{"formula": "VSi2", "sg": "I4/mmm", "case": "Pb substituting for Si, 1 in 18", "xc": "HSE06 hybrid DFT", "substitution energy [eV]": 3.69}
{"formula": "Mg9In2Al", "sg": "#123", "case": "substitutional Cd on the Mg site (CdMg) (site 1 of 4), substitution level 1/36", "xc": "r2SCAN meta-GGA", "substitution energy [eV]": -0.07}
{"formula": "SrTa4O11", "sg": "P6322", "case": "Nb substituting for Ta (site 2 of 2), 1 in 8", "xc": "r2SCAN meta-GGA", "substitution energy [eV]": 0.75}
{"formula": "CdI2", "sg": "#164", "case": "substitutional In on the Cd site (InCd) (site 3 of 3), substitution level 1/12", "xc": "r²SCAN+D3(BJ)", "substitution energy [eV]": 0.77}
{"formula": "BiS2", "sg": "#12", "case": "substitutional Pb on the Bi site (PbBi) (site 1 of 2), substitution level 1/12", "xc": "rVV10", "remark": "doubtful", "substitution energy [eV]": 0.27}
{"formula": "Be2H4BNO3F2", "sg": "#146", "case": "substitutional Si on the B site (SiB), substitution level 1/4", "xc": "rVV10", "substitution energy [eV]": 2.19}
{"formula": "Ta6C3N", "sg": "#146", "case": "substitutional B on the C site (BC) (site 3 of 3), substitution level 1/12", "xc": "DFT (PBEsol)", "substitution energy [eV]": 0.44}
{"formula": "Ba2AgO3", "sg": "#71", "case": "substitutional N on the O site (NO) (next to 2 Ag), substitution level 1/15", "xc": "DFT (PBEsol)", "substitution energy [eV]": 4.08}
{"formula": "Ti6VRh5", "sg": "#12", "case": "substitutional Au on the Rh site (Au_Rh) (next to 4 Rh, 8 Ti and 2 V), substitution level 1/15", "xc": "HSE06 hybrid DFT", "substitution energy [eV]": 2.04}
{"formula": "Co3Pd2CuSe8", "sg": "R3m", "case": "Pt substituting for Pd (4-fold site), 1 in 4", "xc": "r2SCAN meta-GGA", "substitution energy [eV]": 0.29}
{"formula": "delafossite AgInO2", "case": "substitutional Te on the In site (TeIn), substitution level 1/7", "xc": "r2SCAN meta-GGA", "remark": "doubtful", "substitution energy [eV]": 4.03}
{"formula": "TiPt4Se10", "sg": "#164", "case": "substitutional Bi on the Pt site (BiPt) (site 1 of 2), substitution level 1/12", "xc": "HSE06+D3(BJ)", "remark": "doubtful: it includes the strain energy of another functional's geometry", "substitution energy [eV]": 1.64}
{"formula": "antiferrodistortive SrTiO3", "case": "substitutional Ba on the Ti site (BaTi), substitution level 1/8", "xc": "MACE-MPA-0 (machine-learned potential)", "substitution energy [eV]": 9.31}
{"formula": "PdIn", "sg": "Pm-3m", "case": "Sn substituting for Pd, 1 in 16", "xc": "r2SCAN meta-GGA", "substitution energy [eV]": 2.65}
{"formula": "Hf5NbIn2", "sg": "#12", "case": "substitutional Sn on the In site (SnIn), substitution level 1/8", "xc": "SevenNet-0 (machine-learned potential)", "substitution energy [eV]": -0.22}
{"formula": "V4InC2Sb", "sg": "#187", "case": "substitutional W on the vanadium site (W_V) (site 2 of 2), substitution level 1/16", "xc": "SevenNet-0 (machine-learned potential)", "substitution energy [eV]": 0.69}
{"formula": "YNiIn2", "sg": "#63", "case": "substitutional Zn on the Ni site (ZnNi), substitution level 1/8", "xc": "TM", "remark": "doubtful: it includes the strain energy of another functional's geometry", "substitution energy [eV]": 0.41}
{"formula": "γ'-MoC", "sg": "P63/mmc", "case": "In substituting for Mo (site 1 of 2), 1 in 16", "xc": "DFT-LDA", "remark": "doubtful: it includes the strain energy of another functional's geometry", "substitution energy [eV]": 5.67}
{"formula": "Sr2FeNbO6", "sg": "#225", "case": "substitutional Ni on the Fe site (NiFe), substitution level 1/4", "xc": "DFT (PBEsol)", "remark": "not the ground state", "substitution energy [eV]": 0.99}
{"formula": "ordered In0.25Al0.75P0.25As0.75", "sg": "#25", "case": "substitutional Mg on the In site (MgIn), substitution level 1/4", "xc": "r2SCAN meta-GGA", "substitution energy [eV]": 0.19}
{"formula": "baddeleyite-type TaNO", "case": "substitutional Li on the Ta site (LiTa), substitution level 1/8", "xc": "r²SCAN+D3(BJ)", "substitution energy [eV]": 7.03}
{"formula": "PdNb2S6", "sg": "#12", "case": "substitutional Cl on the S site (ClS) (site 1 of 3), substitution level 1/18", "xc": "PET-OMAD-S (machine-learned potential)", "remark": "doubtful: it includes the strain energy of another functional's geometry", "substitution energy [eV]": -0.32}
{"formula": "Pd2In", "sg": "#62", "case": "substitutional Pt on the Pd site (PtPd) (site 1 of 2), substitution level 1/16", "xc": "SevenNet-0 (machine-learned potential)", "substitution energy [eV]": 0.11}
{"formula": "Cu2ZnSiS2Te2", "sg": "C2", "case": "Se substituting for S, 1 in 8", "xc": "r2SCAN meta-GGA", "substitution energy [eV]": 0.34}